Q: What does r2SCAN meta-GGA give for Y4Mg3Zn in P4/mmm?
A: The minimum Y–Zn interatomic distance is 3.12 Å and the minimum Y–Mg interatomic distance is 3.27 Å.

Q: What does r2SCAN meta-GGA give for Zr2GaP in P21/m?
A: The minimum Ga–P interatomic distance is 2.53 Å and the minimum Zr–P interatomic distance is 2.68 Å.